{"compound": "bismuth-doped β-Ga₂O₃ (C2/m) at a doping level of 6.3×10²⁰ cm⁻³ (1.67% of the gallium sites)", "system": "neutral dopants in a periodic supercell, site with 6 O neighbours, lattice fixed at the undoped host's r2SCAN values, site symmetry m", "method": "DFT (r2SCAN)", "remark": "not checked against measurements", "average distance from Bi to its nearest neighbors [Å]": 2.292, "distance from Bi to its closest neighboring atom [Å]": 2.220, "longest bond distance from Bi to its first coordination shell [Å]": 2.364, "Bi off-center displacement [Å]": 0.19, "average bond length of the replaced host atom before doping [Å]": 1.998}